Computed values

formula	symmetry	case	method	result
SnSc₄PTe₂	No. 10	-	MACE-MPA-0 (machine-learned potential)	bulk modulus K 65 GPa
ordered Sn₀.₆Si₀.₄	No. 160	+1.6% strain applied along the [112̄0] axis	r2SCAN	mean lateral strain ε_lat -0.402 %